## tin-doped Ga2O3 in the α (R-3c) phase (Sn on 6.25% of Ga sites, 2.6×10²¹ Sn atoms per cm³), periodic array of neutral dopants, at the undoped r2SCAN lattice
r²SCAN results
remark: not checked against measurements
SOC-induced change in EF − E_CBM (undoped host, rigid-band approximation, same electron concentration): 0.000 eV